First-principles data

C diffusion along the symmetrical [1-10] tilt boundary (Σ = 3, (111) boundary plane) in face-centred cubic Cu
functional: RPBE
remark: the same calculation in r2SCAN missed its lab check
migration activation energy E_m of the C interstitial along [1-10]: 0.90 eV
migration activation energy E_m of the C interstitial along [11-2]: 0.90 eV

C diffusion along the Σ9 (221)[1-10] symmetric tilt grain boundary in fcc Au
functional: RPBE
remark: the same calculation in r2SCAN missed its lab check
migration activation energy E_m of the C interstitial along [1-10]: 0.45 eV
migration activation energy E_m of the C interstitial along [11-4]: 0.61 eV

C diffusion along the symmetrical [1-10] tilt boundary (Σ = 3, (112) boundary plane) in face-centred cubic Rh
functional: r2SCAN meta-GGA
remark: this method missed its lab check
migration activation energy E_m of the C interstitial along [1-10]: 0.47 eV
migration activation energy E_m of the C interstitial along [11-1]: 1.83 eV

C diffusion along the Σ13 (31-40)[0001] symmetric tilt grain boundary in hcp Ru
functional: DFT (PBEsol)
remark: the same calculation in r2SCAN missed its lab check
migration activation energy E_m of the C interstitial along [0001]: 0.89 eV
migration activation energy E_m of the C interstitial along [5-720]: 2.01 eV